{"formula": "amorphous InGaO_x (In/Ga = 1/5)", "case": "O atom (bonded to 3 Ga; 1.93 Å from the defect) at an O vacancy (charge 0; the missing O was bonded to 2 In and 2 Ga; nearest metals Ga at 1.0 Å, Ga at 2.2 Å, In at 2.2 Å, In at 2.8 Å and Ga at 3.2 Å)", "xc": "LAK on r2SCAN geometries", "remark": "such values missed their lab check; a learned potential made the glass", "quadrupole coupling C_Q of ¹⁷O [MHz]": 5.49}
{"formula": "sinoite (disilicon dinitride oxide)", "case": "iron on the silicon site (FeSi), net magnetization 5 μB (q = -1), 4 μB (q = -2)", "xc": "HISS", "remark": "such values missed their lab check", "relaxation energy (charge -1, from the geometry of charge -2) [eV]": 0.85, "Huang Rhys factor (charge -1, from the geometry of charge -2)": 14, "effective phonon energy (charge -1, along the -1/-2 configuration coordinate) [meV]": 50, "relaxation energy (charge -2, from the geometry of charge -1) [eV]": 0.82, "Huang Rhys factor (charge -2, from the geometry of charge -1)": 14, "effective phonon energy (charge -2, along the -1/-2 configuration coordinate) [meV]": 47}
{"formula": "reaction Al(CH3CH(CH2)CH3)(Me-amd)* → Al(Me-amd)* + CH3CH(CH2)CH3* on Al/Cu-terminated η2-CuAl(001) (axes b < c < a)", "case": "Me-amd: N,N'-dimethylacetamidinate", "xc": "optB88-vdW//rev-vdW-DF2", "remark": "this method puts whole depositions too far uphill", "reaction energy (each species adsorbed separately) [eV]": 0.60}
{"formula": "clean monoclinic HfO2(001) surface", "case": "surface O atom (bonded to 2 Hf, and to Si of the adsorbate; 0.1 Å above the adsorbate-free surface's top heavy atom) beside intact adsorbed Si2H6, 0.95 nm⁻² coverage", "xc": "r2SCAN ΔSCF on r2SCAN+rVV10 geometries", "remark": "its lab check passed, but had no case like this; the surface is metastable, as it has a lower form; at best metastable, as a reacted form is lower; a bond of the surface opens", "core-level O 1s binding energy (from the vacuum level of the adsorbate-free surface, calibrated to one measured line) [eV]": 536.63, "core-level O 1s binding-energy shift (relative to the substrate's own line) [eV]": 0.58, "initial-state part of the O 1s shift (relative to the substrate's own line) [eV]": 0.27, "final-state (screening) part of the O 1s shift (relative to the substrate's own line) [eV]": 0.31}
{"formula": "CoAl", "sg": "Pm-3m", "case": "in uniaxial strain normal to (100), lateral lattice held", "xc": "r²SCAN", "remark": "run without spin, though a magnetic state lies lower at the highest stress; past the first instability in r2SCAN", "lowest phonon frequency (over a small supercell's wavevectors without the translations, negative if imaginary, at 30% tensile strain) [THz]": -0.72, "lowest phonon frequency (over a small supercell's wavevectors without the translations, negative if imaginary, at 45% tensile strain) [THz]": -2.77}
{"formula": "Re atom occupying an Zr site in amorphous ZrB2", "case": "averaged over sites", "xc": "RPBE on r2SCAN geometries", "remark": "not checked against measurements; a learned potential made the glass; the electronic state varies in some hops; sites were chosen for an easy hop of the host's atom", "barrier to hop into a neighbouring Zr vacancy [eV]": 2.36, "activation energy of the vacancy hop relative to Zr's own (barrier difference less binding) [eV]": 0.92}
{"formula": "reaction Ru(EtCp)2* → Ru(cyclo[C(CHCH3)CHCHCHCH])(EtCp)* + H* on Al-terminated RuAl(100) precovered with 4.3 C2H5 per nm²", "case": "1.61 nm² surface supercell", "xc": "harmonic transition-state theory on r2SCAN+rVV10//rev-vdW-DF2", "remark": "the same calculation in rev-vdW-DF2 missed its lab check on clean surfaces' barriers; may be too fast, as any rise to the separated fragments isn't counted", "log10 of the forward rate constant in s⁻¹ (200 °C)": -4.3, "log10 of the forward rate constant in s⁻¹ (300 °C)": -1.4, "log10 of the forward rate constant in s⁻¹ (400 °C)": 0.7, "log10 of the reaction probability per collision from the gas (300 °C, if the layer doesn't block it)": -13.5}
{"formula": "monoclinic zirconium oxide", "case": "gold on the zirconium site (AuZr), charge -2, spin 1/2, about C1 symmetry, nucleus: Au with 4 O at 2.06 to 2.22 Å, part of the defect and with the most spin", "xc": "DD-PBE0 on HSE06 geometries", "remark": "transition-metal guests' couplings missed their lab check; the orbital term is left out, and may be large", "isotropic ¹⁹⁷Au hyperfine coupling a [MHz]": -187, "axial ¹⁹⁷Au hyperfine coupling b (A∥ = a + 2b) [MHz]": -25.1}
{"formula": "Ir(111) with no preadsorbed species", "case": "band of the Ir-C stretch of CH3 bonded to Ir (one mode per cell) at the reacting site before the step Me* + H* → CH4 (earlier: CH4 dissociates at a bond to H), 1.0 nm² supercell", "xc": "rev-vdW-DF2", "remark": "not checked against measurements", "infrared intensity (per cell, field normal to the surface) [km/mol]": 0.1}
{"formula": "H2(ads) on NH-precovered Ru(0001) with a NH areal density of 9.8 × 10^14 cm⁻²", "case": "1.02 nm² surface supercell", "xc": "optB88-vdW//rev-vdW-DF2", "remark": "a rough estimate, and no saddle", "energy to press the molecule through the layer, relative to the gas [eV]": 0.34}
{"formula": "surface reaction SiCl3CH3_ads → SiCl2CH3_ads + Cl_ads on Ti5Si3(0001), Si/Ti termination", "xc": "RPBE//rev-vdW-DF2", "remark": "the program warned about an electronic state; no saddle was found on the path; the reactant is unbound in this method, so this means little", "energy of the proposed path's top above the adsorbed reactant [eV]": 0.00}
{"formula": "oxygen vacancy near the interface of (0001)-oriented GaN with HfO2", "case": "a-HfO2/GaN(0001) Ga-face, interface 1, 3.7 Å into the a-HfO2, site bonded to 3 Hf", "xc": "r²SCAN", "remark": "one site in one model; one charge is only metastable; the glass itself may hold the carrier; not converged with the cell's size; the same calculation in HSE06 missed its lab check", "transition level above valence band of GaN (+1/0) [eV]": 2.98}
{"formula": "an O vacancy in amorphous In-Ga-Zn oxide (In:Ga:Zn = 3:1:2)", "case": "168-atom sample no. 4", "xc": "DD-PBE0 + transition-state theory with r2SCAN prefactors", "remark": "a learned potential made the glass; not checked against measurements; corrected for the glass's own relaxation", "log10 of the diffusivity's Arrhenius prefactor in cm²/s (charge +2, 100 to 400 °C)": -0.2}
{"formula": "wurtzite AlN", "sg": "P63mc", "case": "Ge on Al's site next to Hf on Al's site, in its lowest form at each charge", "xc": "r²SCAN", "remark": "not checked against measurements", "relaxation volume (charge 0) [Å³]": 14.6, "slope of the formation energy with tensile biaxial strain in the (001) plane (charge 0) [meV/%]": -244, "slope of the formation energy with tensile strain under uniaxial stress along [100] (charge 0, minimum over orientations) [meV/%]": -101, "slope of the formation energy with tensile strain under uniaxial stress along [100] (charge 0, maximum over orientations) [meV/%]": -80}
{"formula": "a-InGaZnO (In:Ga:Zn = 3:2:1)", "case": "O atom (neighbours Ga at 1.86 Å (which has 4 O), In at 2.14 Å (5 O), In at 2.17 Å (5 O); 2.06 Å from the defect) at an O vacancy (charge +2; the missing O was bonded to 3 In; nearest metals In at 2.0 Å, In at 2.3 Å, In at 2.4 Å, Ga at 3.1 Å and Ga at 3.4 Å), spectral broadening 1 eV, measured ZnO peak used as the energy calibration standard", "xc": "r2SCAN with a full core hole", "remark": "not checked against measurements; a learned potential made the glass", "peak cross-section of the O K-edge absorption (1st of 3 peaks) [Mb]": 1.02, "peak cross-section of the O K-edge absorption (2nd of 3 peaks) [Mb]": 0.63, "peak cross-section of the O K-edge absorption (3rd of 3 peaks) [Mb]": 0.42}
{"formula": "gaseous WO2H", "case": "name: hydridodioxotungsten", "xc": "G0W0@ωB97X-D3(BJ)//ωB97X-D3(BJ)", "remark": "not checked against measurements", "binding energy of occupied level 1 (counted from the highest, with levels of like energy grouped) [eV]": 9.4, "binding energy of occupied level 2 (counted from the highest, with levels of like energy grouped) [eV]": 11.7, "binding energy of occupied level 3 (counted from the highest, with levels of like energy grouped) [eV]": 12.3, "binding energy of occupied level 4 (counted from the highest, with levels of like energy grouped) [eV]": 12.5, "binding energy of occupied level 5 (counted from the highest, with levels of like energy grouped) [eV]": 13.1, "binding energy of occupied level 6 (counted from the highest, with levels of like energy grouped) [eV]": 13.6}
{"formula": "perovskite BaZrO3 with 2 Hf for Zr in 8 formula units", "case": "one quasi-random cell, stress-free, space group Cmcm, pseudocubic axes a ≤ b ≤ c", "xc": "r2SCAN+rVV10", "remark": "this method missed its lab check; its symmetry isn't settled", "soft-mode frequency along a [cm-1]": 109, "soft-mode frequency along b [cm-1]": 109, "soft-mode frequency along c [cm-1]": 115, "soft-mode share of the ionic permittivity along a": 0.11, "soft-mode share of the ionic permittivity along b": 0.11, "soft-mode share of the ionic permittivity along c": 0.41}
{"formula": "the gas-phase oxidative addition CuCp + HCl → CuHCpCl", "xc": "ωB97M-V//ωB97X-D3(BJ)", "remark": "this method missed its lab check on transition metals' reaction enthalpies; a species has a lower, rearranged form; the path may end in a higher isomer of the product; a species is a high-lying triplet, not what would really form", "reaction enthalpy at 298 K [kJ/mol]": 92.2, "Gibbs energy of reaction at 100 °C and 1 bar [kJ/mol]": 127.0, "Gibbs energy of reaction at 200 °C and 1 bar [kJ/mol]": 137.2, "Gibbs energy of reaction at 300 °C and 1 bar [kJ/mol]": 147.3, "Gibbs energy of reaction at 400 °C and 1 bar [kJ/mol]": 157.4}
{"formula": "the reaction Si2Cl6* → 2 SiCl3* on Si-terminated TaSi2(10-12) precovered with 17.7 Ta per nm²", "case": "1.53 nm² cell", "xc": "rev-vdW-DF2", "remark": "this method missed its lab check on clean surfaces' barriers; the layer has a lower arrangement that the search missed; only an estimate, as no saddle converged; a reactant or product has no intact minimum; it binds differently on the clean surface", "energy of the transition state less that on the clean surface, both relative to the gas [eV]": -1.77}
{"formula": "Mo(CO)6 at Si-terminated MoSi2(112) (tetragonal polymorph) precovered by 8.5 CO per nm²", "case": "1.65 nm² surface supercell", "xc": "optB88-vdW//rev-vdW-DF2", "remark": "the same calculation in rev-vdW-DF2 missed its lab check on clean surfaces; the surface itself rearranges; the layer rearranges into a lower form than its reference; an adsorbed state may be short-lived; may include a further rebuilding of the surface; the layer is metastable", "adsorption energy (negative if bound) [eV]": -0.08, "change in adsorption energy from the clean surface (positive if weaker) [eV]": 0.56}
{"formula": "carbon substituting for oxygen together with added hydrogen near the amorphous HfO2/amorphous In3GaZn2O8 interface", "case": "2.5 Å from interface 1 on the amorphous In3GaZn2O8 side", "xc": "HISS", "remark": "one site in one model; the glass itself may hold the carrier; the passivant doesn't stay bonded at the defect; includes a wider rearrangement of the stack; its depth differs with its charge; the same calculation in HSE06 missed its lab check", "transition level above valence band of amorphous In3GaZn2O8 (+7/+5) [eV]": 2.55, "transition level above valence band of amorphous In3GaZn2O8 (+5/+3) [eV]": 2.79}
{"formula": "CH2OH(ads) on CO-precovered Mo(110) with a CO areal density of 7.1 × 10^14 cm⁻²", "case": "1.12 nm² surface supercell", "xc": "rev-vdW-DF2", "net Bader charge on the adsorbate [e]": -0.38, "work function change on adsorption [eV]": -0.61, "highest harmonic wavenumber of the adsorbate [cm-1]": 3498}
{"formula": "bare (0001)-oriented cobalt surface", "case": "N atom (in C2H6N; bonded to 2 C, and to 2 Co of the surface) of the adsorbed product of the step Ti(NMe2)4 → Ti(NMe2)3* + NMe2*, 1.19 nm⁻² coverage", "xc": "r2SCAN+rVV10", "remark": "the product may have lower forms", "bond length N-C [Å]": 1.46, "shortest bond length N-Co (to the surface) [Å]": 2.01, "longest bond length N-Co (to the surface) [Å]": 2.02, "height above the adsorbate-free surface's top heavy atom [Å]": 1.7}
{"formula": "TiTaN2", "sg": "I4_1/amd", "case": "vacancy-mediated migration of gallium, ordered compound, not a random alloy, X_N–V_N pair (X = migrating atom)", "xc": "r²SCAN", "Bader charge of Ga (in the lowest state) [e]": -1.12, "magnetic moment of Ga (in the lowest state) [μB]": 0, "relaxation volume (in the lowest state) [Å³]": 11.2, "shortest Ga-Ti distance (in the lowest state) [Å]": 2.31, "shortest Ga-Ta distance (in the lowest state) [Å]": 2.39, "shortest Ga-N distance (in the lowest state) [Å]": 2.94}
{"formula": "uncoated wurtzite-phase ZnO (10-10)", "case": "ordered monolayer of the carboxylic acid C7H5F9O2 (R-COOH → RCOO* + H*, R = 1H,1H,2H,2H-perfluorohexyl, H* on a surface anion), surface density 1.99 molecules per nm², 1 in each cell", "xc": "rev-vdW-DF2", "remark": "this kind of calculation missed its lab check; such tilts were far too large", "tilt of the tails from the surface normal [degrees]": 83}
{"formula": "(2×1)-reconstructed Si0.5Ge0.5(100) with each dimer atom capped by a single Cl", "case": "surface Si atom (bonded to 2 Si and Ge, and to F of the adsorbate; 3.3 Å below the adsorbate-free surface's top heavy atom) beside reacted ClF3 (split into Cl (on Si) and 3 × F (on Si)), 0.82 nm⁻² coverage", "xc": "PBEsol ΔSCF on r2SCAN+rVV10 geometries", "remark": "one random arrangement of the alloy; other products may be lower", "core-level Si 2p3/2 binding energy (from the vacuum level of the adsorbate-free surface, calibrated to one measured line) [eV]": 106.25, "core-level Si 2p3/2 binding-energy shift (relative to the substrate's own line) [eV]": 0.89}
{"formula": "diffusion of S toward the bulk at the Si/Ti-terminated TiSi(210) surface", "case": "axes b < c < a, 1.0 S atoms/nm², from its most stable site on the surface to that up to 2.15 Å deep", "xc": "BEEF-vdW + harmonic transition-state theory on rescaled rev-vdW-DF2 geometries and vibrations", "remark": "not checked against measurements; the saddle leads to a state with a displaced host atom", "log10 of the rate constant in s⁻¹ (200 °C)": -31.0, "log10 of the rate constant in s⁻¹ (300 °C)": -23.5, "log10 of the rate constant in s⁻¹ (400 °C)": -18.1}
{"formula": "interstitial Ni in amorphous Ta3N5", "case": "most stable site in each amorphous cell, cell-averaged", "xc": "r2SCAN+rVV10 on r2SCAN geometries", "remark": "not checked against measurements; a learned potential made the glass; charge or spin leaves the guest in some cells; an electronic state is unsure", "transition level above valence band (+1/0) [eV]": 1.22}
{"formula": "Ru_Ti in C49-TiSi2(021) (Si termination, site depth 1.3 Å)", "case": "a < c < b setting", "xc": "rev-vdW-DF2", "remark": "the real surface would probably be partly covered by its own adatoms", "height of Ru above the clean surface's top atoms [Å]": -1.57, "displacement of Ru from the lattice site [Å]": 0.33, "distance from Ru to the nearest Si [Å]": 2.39, "Bader charge of Ru [e]": -0.74, "largest displacement of a host atom [Å]": 0.32}
{"formula": "amorphous InZnO_x (In/Zn = 2/1)", "case": "O atom (bonded to 2 In and 2 Zn; 2.61 Å from the defect) at interstitial H (charge -1; as H on metal; nearest metals In at 1.8 Å, In at 2.1 Å, In at 2.4 Å, Zn at 3.0 Å and Zn at 3.1 Å)", "xc": "LAK on r2SCAN geometries", "remark": "such values missed their lab check; a learned potential made the glass; usually not the lowest form at this charge", "quadrupole coupling C_Q of ¹⁷O [MHz]": 2.61}
{"formula": "SiCl4(ads) → SiCl3(ads) + Cl(ads) on Si-terminated CoSi2(111) at a Cp precoverage of 3.4 nm⁻²", "case": "1.49 nm² surface supercell", "xc": "rev-vdW-DF2", "remark": "this method missed its lab check on clean surfaces' barriers; the barrier may be too high, as the path starts above the reactants' lowest state; the surface itself rearranges; the layer rearranges into a higher form than its reference, and a lower one may exist; the search may have missed a lower arrangement of the layer; the barrier may be too low, as DFT didn't follow the whole path", "activation barrier from the adsorbed reactant [eV]": 1.63, "energy of the transition state relative to the gas-phase reactant [eV]": 1.21}
{"formula": "Mg at the metal/ceramic-type coincidence boundary joining Ir(111) to the Si-terminated (111) face of 3C-SiC", "case": "one impurity atom per 0.77 nm², near-coincidence match of 4:3 surface cells, in-plane rotation 30°, misfit accommodated by straining SiC 1.9% and 1.9%", "xc": "PBEsol", "remark": "not checked against measurements; an idealized interface, with no sites tried inside the SiC", "segregation energy from a substitutional site in bulk Ir (negative if bound) (most stable site) [eV]": -0.65}